{"compound": "cubic NaAg₃I₄", "space_group": "P-43m", "method": "PET-OMat-S (machine-learned potential)", "volume [Å³ per atom]": 38.5}
{"compound": "tetragonal In₂AlP₂Sb", "space_group": "I4mm", "method": "PBE", "volume [Å³ per atom]": 23.7}